Mg3CdO4 in Pm-3m, +2% biaxial strain in the (110) plane by GW (G0W0@PBE) => computed Eg 2.58 eV
Ga3NAsSb in P3m1 by PET-MAD-S 1.6 (machine-learned potential) => mean atomic volume 20.6 A^3/atom
HfY2SiO7 in Cm by PW91 => conduction-band effective mass 0.49 m_e
AgW6 in Fmmm, under biaxial strain of -1.6% in the (100) plane by GGA-PBEsol => longest Ag bond length in the first coordination shell 3.205 angstrom, out-of-plane strain ε⊥ for the (100) orientation 1.596 %